First-principles data

formula & case & theory & remark & reaction energy E_rxn, non-interacting separate adsorbates [eV] \\
\hline
reaction Ru(CH2CHCHCH2)(PhEt)* → Ru(CH2CHCHCH)(PhEt)* + H* on Ru(0001) & PhEt: ethylbenzene & RPBE//rev-vdW-DF2 & this method puts whole depositions too far uphill; a bond is so stretched that an adsorbate may be little more than its pieces & -0.80 \\